Na₂BeB₂O₅ in C2, monoclinic
functional: r2SCAN
remark: without LO-TO splitting
ω_max(Γ): 1399 cm^-1

LiCaSb in Pnma
functional: r2SCAN
remark: without LO-TO splitting
ω_max(Γ): 361 cm^-1

LiV₂ReO₉ in P2, monoclinic
functional: r2SCAN
remark: without LO-TO splitting
ω_max(Γ): 1051 cm^-1

lead bismuth oxybromide in Cmcm, orthorhombic
functional: HSE06
remark: without LO-TO splitting
ω_max(Γ): 538 cm^-1

Y₂Zr₃O₉ in P1, triclinic
functional: HSE06
remark: without LO-TO splitting
ω_max(Γ): 810 cm^-1

CsHgBr₃ in P3₁21, trigonal
functional: r2SCAN+rVV10
remark: without LO-TO splitting
ω_max(Γ): 214 cm^-1

Bi2Be2O5 in C2/c
functional: r2SCAN
remark: without LO-TO splitting
ω_max(Γ): 837 cm^-1

PdZr₃S₆ in P31m, trigonal
functional: r2SCAN
remark: without LO-TO splitting
ω_max(Γ): 393 cm^-1